Calculated properties

With PBEsol on HSE06 geometries, we obtain for a Si dangling bond (backed by three Si, a model of the Pb1 centre) with added SH (charge 0; 0.4 Å into the Si from the interface; nearest its centre are S at 0.8 Å, H at 1.2 Å and Si at 1.5 Å) in a stack of Si4O5N2-covered Si(001) (remark: atoms' shifts narrowly missed their lab check; one small model of the interface) a defect-induced initial-state Si 2p CLS of a single atom at 3.8 Å from the centre of the defect of 0.05 eV, a defect-induced initial-state Si 2p CLS of a single atom at 3.9 Å from the centre of the defect of 0.09 eV, a defect-induced initial-state Si 2p binding-energy shift averaged over 2 atoms 4.0 Å from the defect center of 0.03 eV, a defect-induced initial-state O 1s CLS of a single atom at 4.4 Å from the centre of the defect of 0.07 eV and a defect-induced initial-state Si 2p CLS of a single atom at 4.8 Å from the centre of the defect of 0.07 eV.
With rev-vdW-DF2 on rescaled r2SCAN+rVV10 geometries, we obtain for cleavage on the (0001) plane of Bi2Te3 (space group R-3m) (tetradymite structure, cut between atomic planes 2.97 Å apart, with Te outermost on both sides) (remark: not checked against measurements) a relaxed work of separation W_sep in the 1×1 surface cell (both surfaces combined) of 0.294 J/m^2, an unrelaxed cleavage energy (total for both faces) of 0.293 J/m^2 and a maximum of the rigid traction-separation curve, estimated at the opening of the r2SCAN+rVV10 maximum of 1.21 GPa.
Calculations on a slab model of the orthorhombic Pca21 Hf0.5Zr0.5O2 (001) surface (free-standing, 3 cation layers) (polar axis: c, ordering: alternate Hf/Zr planes, supercell: 1×2, O²⁻ transferred from negative to positive face: 1 per 53 Å²) with r2SCAN+rVV10 (remark: not checked against measurements; it may have no barrier to the lower form; only metastable) yield an average Bader charge on the cations of cation plane 1, counting from the surface with positive polarization charge of 2.57 e, an average Bader charge on the cations of cation plane 2, counting from the surface with positive polarization charge of 2.65 e and an average Bader charge on the cations of cation plane 3, counting from the surface with positive polarization charge of 2.58 e.
Calculations on gaseous Sn(hmds) (name: (bis(trimethylsilyl)amido)tin) with G0W0@ωB97X-D3(BJ)//ωB97X-D3(BJ) (remark: not checked against measurements) yield a binding energy of occupied level 7 counted down from the HOMO, degenerate levels counted once of 11.5 eV, a binding energy of occupied level 8 counted down from the HOMO, degenerate levels counted once of 11.7 eV, a binding energy of occupied level 9 counted down from the HOMO, degenerate levels counted once of 13.4 eV, a binding energy of occupied level 10 counted down from the HOMO, degenerate levels counted once of 13.8 eV, a binding energy of occupied level 11 counted down from the HOMO, degenerate levels counted once of 14.2 eV and a binding energy of occupied level 12 counted down from the HOMO, degenerate levels counted once of 14.5 eV.
Calculations on V_Ga near the Al2SiO5/GaN(0001) interface (interface 1 (Al2SiO5 on Ga-polar GaN(0001)), 3.5 Å into the GaN) with HSE06 (remark: one site in one model; a metastable level; this method missed its lab check) yield a Fermi level position above the GaN VBM where the stable charge state changes between 0 and -1 of 1.53 eV and a Fermi level position above the GaN VBM where the stable charge state changes between -1 and -2 of 1.87 eV.
With ωB97M-V/SMD//B3LYP-D4, we obtain for third intermediate, aqueous hydrolysis of Ge-O in Ge(OH)3-OGe(OH)3 (cluster model of GeO2) (4 further explicit waters, in pure water, associative path; at this point: adduct) a Wiberg bond index (WBI) for the Ge-O bond to the departing group of 0.33, a central Ge atomic charge (IAO) of 1.74 e and an IAO charge on the leaving O of -0.81 e.
Calculations on an O atom (bonded to 4 Zn; 3.20 Å from the defect) at interstitial H (charge -1; as H on metal; nearest metals Zn at 1.6 Å, Zn at 1.7 Å, Zn at 2.8 Å, Zn at 3.1 Å and Zn at 3.2 Å) in indium zinc oxide (amorphous, 1 In per 3 Zn) with LAK on r2SCAN geometries (remark: such values missed their lab check; a learned potential made the glass; usually not the lowest form at this charge; includes a lasting rearrangement of the glass; the sign means little, as η is near 1) yield a ¹⁷O quadrupole coupling C_Q (eQV_zz/h) of -3.01 MHz.
With PBEsol on rescaled r2SCAN geometries, we obtain for an added sulfur atom in amorphous Ta36Si14N50 (mean across models, occupation ½ of the energetically most favourable site, ideal triplet S2 gas) (remark: not checked against measurements; a most stable site has a host atom moved to another place, and a lower one may have been missed; a cell of the glass isn't fully settled; a learned potential made the glass) a common logarithm of the gas pressure p (bar) at 25 °C of -57.1, a common logarithm of the gas pressure p (bar) at 100 °C of -43.6 and a common logarithm of the gas pressure p (bar) at 400 °C of -19.7.